Within r²SCAN, Na2ThSnS4 [No. 10] is found to have a volume of 24.6 Å³ per atom.
CuSe2S7 [No. 5] was studied in PBE, where its volume equals 37.5 Å³ per atom.